| Crystal | Case | Functional | Remark | Result |
|---|---|---|---|---|
| aqueous conversion of [Co(NO3)3(H2O)3]⁻ (octahedral, quartet, ligand bound by 3 O) to [Co(NO3)3(H2O)2]⁻ (capped trigonal prismatic, quartet, ligand bound by 5 O) | balanced by liquid water; ligand, in any protonation state: nitrate | PBE0-D3(BJ)/SMD//B3LYP-D4 with no outer waters | not checked against measurements | standard Gibbs energy change at 25 °C 2.4 kJ/mol |
| 6-atom Nb nanocluster on adsorbate-free beta-Si₃N₄(0001) | lowest form found, unreacted with the surface | rev-vdW-DF2 | the same calculation in r2SCAN+rVV10 missed its lab check; an atom lies within the surface; the surface is metastable, as it has a lower form | energy per atom relative to the bulk metal 0.42 eV; energy to split into supported clusters of 3 and 3 atoms -0.74 eV |
| gaseous NbPhF4 | name: tetrafluoro(phenyl)niobium | ωB97M-V//ωB97X-D3(BJ) | - | Nb 4d weight in the excess-electron MO of the relaxed anion 76 %; F 2p weight in the excess-electron MO of the relaxed anion 15 %; portion of the geometry-optimised anion's extra-electron orbital falling outside the shells occupied in the free atoms 7 %; rms radius of the added electron's orbital at the anion equilibrium geometry 1.3 Å |
| wurtzite Al₀.₆₇Sc₀.₃₃N(0001) film sandwiched between Ti-terminated TiN(111) electrodes under short-circuit conditions | 8 cation planes thick, ordered alloy with zigzag chains of the rarer cation, rock-salt TiN strained to fit the film, abrupt single-domain model, with Ta in place of the metal of the electrode's first plane at its top interface, polarized away from the top interface | TASK on r2SCAN+rVV10 geometries | the same calculation in HSE06 missed its lab check; the electrode is strained by up to 5.6%; an electrode reconstructed | electron injection barrier at the electrode from which the polarization points away 1.01 eV; electron Schottky barrier height with polarization pointing toward the interface 2.08 eV; hole injection barrier at the electrode from which the polarization points away 3.02 eV; hole barrier height for polarization directed toward the interface 1.95 eV |
| first intermediate in the aqueous oxidation of the Si-Si bond of SiH3-SiH3 (a cluster model of silicon) by HO2⁻ | no further explicit waters, etchant at 1 mol/L, multistep oxidation; at this point: with the bond whole | B3LYP-D4/C-PCM | - | Si–Si distance to the leaving group 2.371 Å |
| a-SiO₂ (1 OH : 6 Si) with a single Rh interstitial | charge +1, Fermi level at mid-gap, mean over cells' lowest sites | DD-PBE0 on r2SCAN geometries | not checked against measurements; the glass is a bond-switching model | E_sol vs. isolated Rh atom -2.55 eV |
| bare Si₀.₇₅Ge₀.₂₅(001)-2×1 | band of the bend of SiH bonded to three Si (2 modes per cell) at the reacting site after the step PH3(g) → PH2* + H* (at the two atoms of one dimer (bare Si and bare Si)), 2.4 nm² cell | r2SCAN+rVV10 | the product may have lower forms | lower end of the band's harmonic frequency range 611 cm^-1; harmonic vibrational frequency of the band's highest mode 626 cm^-1 |
| hydroxylated monoclinic HfO2(-111), with 2.3 terminal OH and 2.3 bridging OH per nm² | C atom (in C4H13N2OZr; bonded to 3 H and N; one of 4 alike) of the adsorbed product of the step O-Zr(NMe2)3* + H2O → O-Zr(NMe2)2(OH)* + HNMe2 (earlier: Zr(NMe2)4 binds at O-H and loses NMe2 as HNMe2), coverage 0.76 per nm² | r2SCAN ΔSCF on r2SCAN+rVV10 geometries | its lab check passed, but had no case like this; the product may have lower forms | C 1s core ionization energy (relative to the vacuum level of the surface with no adsorbate, calibrated using one experimental peak) 290.28 eV |
| a-C:H (36% H) containing one added Rh atom | mean over cells' lowest sites | r²SCAN | not checked against measurements; the glass is a bond-switching model | (+1/0) charge transition level above the VBM 0.00 eV; (0/−1) charge transition level above the VBM 1.92 eV |
| Ta replacing Si at the (131) twin boundary in C54-phase TiSi₂ | one solute atom per 0.73 nm², with a the shortest axis and c the longest | RPBE | not checked against measurements | E_seg at the most stable segregation site, relative to a substitutional site in bulk TiSi₂ (negative if bound) -0.95 eV |
| reaction cyclo[CH2CH2CHCHCH]* → CpH* + H* on Al-terminated D023-ZrAl3(110) | - | harmonic transition-state theory on r2SCAN+rVV10//rev-vdW-DF2 | the same calculation in rev-vdW-DF2 missed its lab check on barriers | log10 of the rate constant of the forward reaction in s⁻¹ at 200 °C 1.8; log10 of the rate constant of the forward reaction in s⁻¹ at 300 °C 3.8; log10 of the rate constant of the forward reaction in s⁻¹ at 400 °C 5.2; lg(k_rev/s⁻¹) at 300 °C, site-normalised, unit coverages 6.0 |
| one additional S atom incorporated in an amorphous W₂N matrix | in one cell, at the most stable site, with nearby atoms W 2.31, W 2.37, W 2.46, W 2.47, W 2.53 Å away, without zero-point energy | RPBE on rescaled r2SCAN geometries | not checked against measurements; the glass itself settled at a site, which makes this unsure; a cell of the glass isn't fully settled; a most stable site has a host atom moved to another place, and a lower one may have been missed; a learned potential made the glass | solution energy per atom at the most stable site relative to triplet S₂ gas -1.52 eV |